1. Zn + Pb system (two neutral atoms in free space), lowest state found, E(AB) − E(A) − E(B): scalar-relativistic Hartree-Fock (remark: not checked against measurements; lacks spin-orbit coupling, which matters here) energy relative to the separated atoms at R = 1.8 Å 7.094 eV, energy relative to the separated atoms at R = 2 Å 3.073 eV, energy relative to the separated atoms at R = 2.2 Å 1.197 eV, energy relative to the separated atoms at R = 2.4 Å 0.340 eV
2. Ag + Hf system (two neutral atoms in free space), lowest state found, E(AB) − E(A) − E(B): scalar-relativistic MP2 (remark: not checked against measurements) energy relative to the separated atoms at R = 0.45 Å 5274.5 eV, energy relative to the separated atoms at R = 0.9 Å 388.3 eV, energy relative to the separated atoms at R = 1 Å 235.9 eV
3. Pt + Hg system (two neutral atoms in free space), lowest state found, E(AB) − E(A) − E(B): scalar-relativistic LDA (remark: not checked against measurements; lacks spin-orbit coupling, which matters here) energy relative to the separated atoms at R = 1.2 Å 147.1 eV, energy relative to the separated atoms at R = 1.3 Å 94.57 eV, energy relative to the separated atoms at R = 1.4 Å 60.39 eV, energy relative to the separated atoms at R = 1.5 Å 38.13 eV, energy relative to the separated atoms at R = 1.6 Å 23.60 eV, energy relative to the separated atoms at R = 1.8 Å 7.905 eV
4. Ar + Hf system (two neutral atoms in free space), lowest state found, E(AB) − E(A) − E(B): scalar-relativistic Hartree-Fock (remark: not checked against measurements) energy relative to the separated atoms at R = 0.7 Å 568.6 eV, energy relative to the separated atoms at R = 0.8 Å 352.8 eV, energy relative to the separated atoms at R = 0.9 Å 224.2 eV
5. Ca + Mo system (two neutral atoms in free space), lowest state found, E(AB) − E(A) − E(B): scalar-relativistic ωB97M-V (remark: not checked against measurements) energy relative to the separated atoms at R = 0.6 Å 856.1 eV, energy relative to the separated atoms at R = 0.7 Å 517.7 eV, energy relative to the separated atoms at R = 0.8 Å 311.8 eV, energy relative to the separated atoms at R = 0.9 Å 189.8 eV, energy relative to the separated atoms at R = 1 Å 120.7 eV, energy relative to the separated atoms at R = 1.1 Å 78.03 eV
6. Li + Kr system (two neutral atoms in free space), lowest state found, E(AB) − E(A) − E(B): scalar-relativistic PBE0 (remark: not checked against measurements) energy relative to the separated atoms at R = 0.1 Å 7566.6 eV, energy relative to the separated atoms at R = 0.125 Å 5253.9 eV, energy relative to the separated atoms at R = 0.15 Å 3806.2 eV, energy relative to the separated atoms at R = 0.2 Å 2182.3 eV, energy relative to the separated atoms at R = 0.25 Å 1377.7 eV, energy relative to the separated atoms at R = 0.3 Å 940.2 eV
7. Sr + Ta system (two neutral atoms in free space), lowest state found, E(AB) − E(A) − E(B): scalar-relativistic Hartree-Fock (remark: not checked against measurements) energy relative to the separated atoms at R = 0.35 Å 9398.2 eV, energy relative to the separated atoms at R = 0.4 Å 6445.1 eV, energy relative to the separated atoms at R = 0.45 Å 4547.8 eV, energy relative to the separated atoms at R = 0.5 Å 3243.0 eV, energy relative to the separated atoms at R = 0.6 Å 1696.0 eV, energy relative to the separated atoms at R = 0.7 Å 962.2 eV
8. an isolated pair of neutral Pd and Re atoms, lowest electronic state found, relative to the separate atoms: scalar-relativistic Hartree-Fock (remark: not checked against measurements; lacks spin-orbit coupling, which matters here) energy relative to the separated atoms at R = 1.1 Å 151.7 eV, energy relative to the separated atoms at R = 1.2 Å 95.13 eV, energy relative to the separated atoms at R = 1.3 Å 60.20 eV, energy relative to the separated atoms at R = 1.4 Å 38.79 eV, energy relative to the separated atoms at R = 1.5 Å 25.72 eV, energy relative to the separated atoms at R = 1.6 Å 17.18 eV
9. an isolated pair of neutral Ga and Nb atoms, lowest electronic state found, relative to the separate atoms: scalar-relativistic Hartree-Fock (remark: not checked against measurements) energy relative to the separated atoms at R = 0.3 Å 8122.4 eV, energy relative to the separated atoms at R = 0.35 Å 5481.5 eV, energy relative to the separated atoms at R = 0.4 Å 3795.4 eV, energy relative to the separated atoms at R = 0.45 Å 2710.4 eV, energy relative to the separated atoms at R = 0.5 Å 2001.2 eV, energy relative to the separated atoms at R = 0.6 Å 1078.2 eV
10. Ca + Zr system (two neutral atoms in free space), lowest state found, E(AB) − E(A) − E(B): scalar-relativistic ωB97M-V (remark: not checked against measurements) energy relative to the separated atoms at R = 0.6 Å 830.7 eV, energy relative to the separated atoms at R = 0.7 Å 511.0 eV, energy relative to the separated atoms at R = 0.8 Å 321.0 eV, energy relative to the separated atoms at R = 0.9 Å 202.3 eV, energy relative to the separated atoms at R = 1 Å 131.9 eV, energy relative to the separated atoms at R = 1.1 Å 87.36 eV
11. an isolated pair of neutral Ag and Hg atoms, lowest electronic state found, relative to the separate atoms: scalar-relativistic LDA (remark: not checked against measurements) energy relative to the separated atoms at R = 1.5 Å 36.27 eV, energy relative to the separated atoms at R = 1.6 Å 23.12 eV, energy relative to the separated atoms at R = 1.8 Å 8.831 eV, energy relative to the separated atoms at R = 2 Å 2.807 eV, energy relative to the separated atoms at R = 2.2 Å 0.394 eV, energy relative to the separated atoms at R = 2.4 Å -0.466 eV
12. Mn + Zr system (two neutral atoms in free space), lowest state found, E(AB) − E(A) − E(B): scalar-relativistic PBE0 (remark: not checked against measurements) energy relative to the separated atoms at R = 0.25 Å 10236.0 eV, energy relative to the separated atoms at R = 0.3 Å 6778.2 eV, energy relative to the separated atoms at R = 0.35 Å 4501.3 eV, energy relative to the separated atoms at R = 0.4 Å 3120.0 eV, energy relative to the separated atoms at R = 0.45 Å 2240.7 eV, energy relative to the separated atoms at R = 0.5 Å 1639.8 eV